First-principles data

rev-vdW-DF2//r²SCAN+rVV10 gives tricarbonyl(2,3-dimethylbutadiene)ruthenium adsorbed on a full inhibitor layer of acetic acid (bound by AcOH + OH* → C2H3O2* + H2O; 3.4 per nm²), less one molecule per cell, on amorphous SiO2 with 4.1 OH per nm² (1.45 nm² cell) (remark: not checked against measurements; one patch of a glass that a learned potential made; the slab has a lower form) an E$_{ads}$ of the molecule (negative = bound) of -0.65 eV.
rev-vdW-DF2//r²SCAN+rVV10 predicts that tetrakis(dimethylamido)hafnium adsorbed on a full inhibitor layer of acetic acid (bound by AcOH → C2H3O2* + ½ H2; 7.6 per nm²) on bare (0001) face of ruthenium (lateral cell area: 1.57 nm²) (remark: not checked against measurements) has an E$_{ads}$ of the molecule (negative = bound) of -0.49 eV.